First-principles data

SiO$_{2}$ (space group Ima2, no. 46) | PBEsol (remark: doubtful) | a-axis length 9.986 Å | unit-cell edge length b 8.522 Å | cell parameter along the c axis 5.104 Å
alpha-CsPbI$_{3}$ | PBEsol | a-axis length 6.260 Å | density 4.879 g/cm3 | mean distance to the closest neighbouring atom 3.389 Å [experiment: a = 6.289 Å (cubic perovskite)]
MoReS$_{2}$Se$_{2}$ (space group Cm, no. 8), +0.8% biaxial strain in the (100) plane | PBE+D3(BJ) | a-axis length 12.43 Å | unit-cell edge length b 3.197 Å | cell parameter along the c axis 5.599 Å | density 7.617 g/cm3 | mean distance to the closest neighbouring atom 2.430 Å | shortest bond length from Mo to its first coordination sphere 2.398 Å
cuprostibite (Cu$_{2}$Sb), +0.75% biaxial strain in the (001) plane | PBE | a-axis length 4.063 Å | cell parameter along the c axis 6.104 Å | density 8.203 g/cm3 | mean distance to the closest neighbouring atom 2.615 Å | shortest bond length from Sb to its first coordination sphere 2.664 Å | longest center-to-vertex distance in the Sb coordination polyhedron 2.881 Å [experiment: unstrained Cu2Sb (cuprostibite, P4/nmm): density = 8.42 g/cm³ (calculated from cell, natural mineral, X-ray); unstrained Cu2Sb (tP6, P4/nmm): a = 4 Å]
Cd6Te5Se (space group P31m), +0.8% biaxial strain in the (0001) plane | PBE | a-axis length 8.075 Å | cell parameter along the c axis 7.540 Å | density 5.427 g/cm3 | mean distance to the closest neighbouring atom 2.802 Å | shortest bond length from Se to its first coordination sphere 2.708 Å | longest center-to-vertex distance in the Se coordination polyhedron 2.722 Å
BaLa2Ni2O7 (space group I4/mmm) | PBE+U | a-axis length 3.934 Å | cell parameter along the c axis 20.50 Å
GaAlO$_{3}$ (space group Cm, no. 8), -2.4% biaxial strain in the (100) plane | PBEsol | a-axis length 12.33 Å | unit-cell edge length b 2.912 Å | cell parameter along the c axis 5.600 Å | density 4.905 g/cm3 | mean distance to the closest neighbouring atom 1.816 Å | shortest bond length from O to its first coordination sphere 1.766 Å
cubic SrSnO$_{3}$ (space group Pm$\bar{3}$m, no. 221) | PBE | a-axis length 4.112 Å | density 6.074 g/cm3 | mean distance to the closest neighbouring atom 2.226 Å | shortest bond length from Sr to its first coordination sphere 2.908 Å | longest center-to-vertex distance in the Sr coordination polyhedron 2.908 Å [experiment: SrSnO3 (perovskite, Pnma): density = 6.434 g/cm³ (from unit-cell volume)]
La$_{2}$AlRuO$_{6}$ (space group P4/mmm, no. 123), at 1.5 GPa | LDA | a-axis length 3.816 Å | cell parameter along the c axis 7.616 Å | density 7.513 g/cm3 | mean distance to the closest neighbouring atom 2.037 Å | shortest bond length from Al to its first coordination sphere 1.824 Å | longest center-to-vertex distance in the Al coordination polyhedron 1.908 Å
PtNiGe$_{2}$ (space group Pmc2$_{1}$, no. 26), -1.6% biaxial strain in the (001) plane | PBE | a-axis length 3.548 Å | unit-cell edge length b 5.970 Å | cell parameter along the c axis 5.690 Å | density 10.99 g/cm3 | mean distance to the closest neighbouring atom 2.419 Å | shortest bond length from Ge to its first coordination sphere 2.398 Å
TaNbN$_{2}$ (space group P$\bar{6}$, no. 174) | PBEsol | a-axis length 5.190 Å | cell parameter along the c axis 5.785 Å | density 11.14 g/cm3 | mean distance to the closest neighbouring atom 2.073 Å | shortest bond length from Ta to its first coordination sphere 2.031 Å | longest center-to-vertex distance in the Ta coordination polyhedron 2.150 Å
Na$_{6}$TiV$_{2}$F$_{18}$ (space group P$\bar{3}$m1, no. 164) | PBE+U | a-axis length 9.701 Å | cell parameter along the c axis 4.645 Å